Calculated properties

Within DFT-r2SCAN, Y2MnPt3Si4 (P-4m2, No. 115) is found to have a 3p orbital population per Si atom (occupied states) of 3.0 and a band center ε_3p − EF of occupied Si states of -4.08 eV.
Within r2SCAN shifted to the HSE06 gap, Na3Eu(PO4)2 (C2/m, No. 12) is found to have a direct absorption edge (α = 1 μm⁻¹) of 2.96 eV, a theoretical blueshift of the absorption onset from the bandgap of 0.10 eV, a direct absorption edge (α = 10 μm⁻¹) of 3.48 eV, an α_direct at λ = 589 nm of 0.00 per μm and an ideal PCE at 0.5 μm absorber thickness (direct transitions only) of 4.8 %.
Within r2SCAN+rVV10 shifted to the HSE06 gap, ordered Cs0.5K0.375Na0.125Cl (R-3m, No. 166) is found to have a n(0) of 1.58, an electronic dielectric constant of 2.50, a refractive index at 589 nm of 1.60, a zero-frequency electronic birefringence Δn(0) of 0.004, a birefringence at a wavelength of 589 nm of 0.005 and an Abbe number (νd) of 49.
Ga4SnSb2Te (I-42m, No. 121) was studied in r2SCAN+rVV10, where its theoretical band gap equals 0.45 eV.
Ca2Sc3S6 (C2/m, No. 12) was studied in DFT-r2SCAN, where its CIELAB lightness L* equals 48, its a* equals -1, its colour coordinate b* equals -9 and its colour coordinate C* (CIELAB) equals 9.
Ba5Sb2AsO (Cmc21) was studied in r2SCAN+rVV10, where its 4s orbital population per As atom (occupied states) equals 1.8, its DOS-weighted average of E − E_VBM over occupied As 4s states equals -9.58 eV, its 4p orbital population per As atom (occupied states) equals 4.6, its DOS-weighted average of E − E_VBM over occupied As 4p states equals -1.48 eV, its 2p orbital population per O atom (occupied states) equals 5.3 and its DOS-weighted average of E − E_VBM over occupied O 2p states equals -2.96 eV.
Ag8MnSe6 (Pmn21, No. 31) was studied in DFT-HSE06, where its theoretical band gap equals 0.00 eV.
Within DFT-r2SCAN, Co2Pt4CuAu (P4mm, No. 99) is found to have a mean atomic volume of 14.1 Å³/atom.
Within DFT-r2SCAN, Tl3Cu2ZnF9 (P-3m1, No. 164) is found to have a volume magnetization μ0M of 0.11 T and a spin polarization ratio at the Fermi level of -100 %.
Within DFT-r2SCAN, Ca2Pd3In (R-3m, No. 166) is found to have a CIELAB lightness L* of 81, an a* of 9, a colour coordinate b* of 6 and a colour coordinate C* (CIELAB) of 10.
Within DFT-r2SCAN, Zr2Nb (P4/nmm) is found to have a ΔHf of 0.07 eV/atom.
Y2ThRu3 (P-3m1, No. 164) was studied in DFT-r2SCAN, where its unscreened plasma frequency equals 4.89 eV, its RMS Fermi velocity equals 6.06 ×10⁵ m/s, its product of resistivity and mean free path equals 13.0 ×10⁻¹⁶ Ω m², its minimum unscreened plasma frequency equals 4.54 eV, its largest intraband plasma frequency equals 5.53 eV and its product of resistivity and electron mean free path along the most favourable axis equals 10.5 ×10⁻¹⁶ Ω m².
Within DFT-r2SCAN, Ti5GaAl4 (P4/mmm) is found to have a theoretical band gap of 0.00 eV.
CoPa2S6 (P21/c, No. 14) was studied in DFT-r2SCAN, where its electron m* at 14° relative to the c axis equals 1.7 mₑ, its effective electron mass at 14° to the a* axis equals 2.9 mₑ and its electron effective mass along b equals 9.4 mₑ.
Within DFT-HSE06, Rb2Ni(H2P2O7)2·2H2O (P-1, No. 2) is found to have a theoretical band gap of 6.25 eV.
NaLa(SO4)2·H2O (P3121, No. 152) was studied in DFT-r2SCAN, where its size of the La NMR quadrupolar coupling CQ equals 24.0 MHz, its max. NQR freq. (La) equals 5.12 MHz, its principal EFG component Vzz at the H site equals 4.15 ×10²¹ V/m², its EFG asymmetry (H) equals 0.12, its size of the H NMR quadrupolar coupling CQ equals 0.287 MHz and its max. NQR freq. (H) equals 0.224 MHz.
MnPt5 (Cmmm, No. 65) was studied in DFT-r2SCAN, where its density of states at the Fermi energy equals 0.77 per eV per atom.
Ti3MoPd2 (Cmmm, No. 65) was studied in DFT-r2SCAN, where its ρλ figure of merit along the worst transport axis equals 14.2 ×10⁻¹⁶ Ω m².
TiCu4Sn (F-43m) was studied in r2SCAN with spin–orbit coupling, where its spin-only saturation magnetization μ₀M_s equals 0.26 T.
Zr2FeSi2 (Immm, No. 71) was studied in DFT-r2SCAN, where its principal EFG component Vzz at the Si site equals 3.51 ×10²¹ V/m² and its EFG asymmetry (Si) equals 0.26.
NiSc7Br12 (R-3, No. 148) was studied in r2SCAN+rVV10, where its G-modulus equals 22.0 GPa, its Young's modulus E equals 53.7 GPa, its Poisson ratio equals 0.22, its crystallographic density Dx equals 4.28 g/cc, its hydrostatic bulk modulus equals 32.0 GPa and its universal anisotropy index (5G_V/GR + KV/KR − 6) equals 0.10.
ThRu2Si2 (I4/mmm) was studied in DFT-r2SCAN, where its mean atoms-in-molecules (AIM) charge on Th equals 1.90 e, its mean atoms-in-molecules (AIM) charge on Ru equals -1.07 e and its mean atoms-in-molecules (AIM) charge on Si equals 0.12 e.
Within r2SCAN+U, Be3Mn4Si3O12Se (P-43n, No. 218) is found to have a G-modulus of 46.4 GPa, a Young's modulus E of 123 GPa, a Poisson ratio of 0.33, a crystallographic density Dx of 3.43 g/cc, a hydrostatic bulk modulus of 121 GPa and a universal anisotropy index (5G_V/GR + KV/KR − 6) of 0.19.
Within DFT-r2SCAN, Ba4CePu3O12 (Im-3m, No. 229) is found to have a ΔHf of -3.32 eV/atom.